## Rb2NbSeBr4Cl in I4mm, tetragonal
r2SCAN results
ε∞ (isotropic average): 3.795
directionally averaged long-wavelength refractive index: 1.948

## K2NaLiTeSe in I2_12_12_1, orthorhombic
BEEF-vdW results
theoretical bandgap: 2.36 eV

## Hf3Ta3Sn2 in R32
PBEsol results
DOS near EF (about ±0.4 eV): 1.111 states/eV per atom
GH: 25.22 GPa
Hill-averaged Young's modulus: 71.35 GPa
maximum phonon frequency at Γ (simulation cell): 204.6 1/cm
mixing enthalpy with respect to Pm-3n Hf3Sn and Pm-3n Ta3Sn: 48.53 meV/atom
Voigt-Reuss-Hill Poisson ratio ν_VRH: 0.415

## Y3Co2Ga intermetallic in P4/mmm, tetragonal, constrained to the Sc3Co2Ga lattice
HSE06 results
DOS near EF (about ±0.2 eV): 0.367 states/eV per atom